Task: estimate the HSE06 on r2SCAN geometries result for Zr on Si's site at the 90° Shockley partial in Si in Fd-3m (Burgers vector 1/6⟨112⟩, line along ⟨110⟩, glide plane (111), core structure: glide set, with the double-period reconstruction, one defect per 15.4 Å of line) (remark: the same calculation in r2SCAN missed its lab check).
Answer: binding energy to the dislocation in charge state 0 (positive = attractive) 1.52 eV

Q: What does dielectric-dependent r2SCAN hybrid on r2SCAN geometries give for interstitial silver atom at a 90° Shockley partial dislocation in Ge in Fd-3m (Burgers vector 1/6⟨112⟩, line along ⟨110⟩, glide plane (111), core structure: glide set, with the double-period reconstruction, one defect per 16.1 Å of line) (remark: the same calculation in r2SCAN missed its lab check in Si; an electronic state is unsure)?
A: The binding energy to the dislocation in charge state +1 (positive = attractive) is 0.96 eV.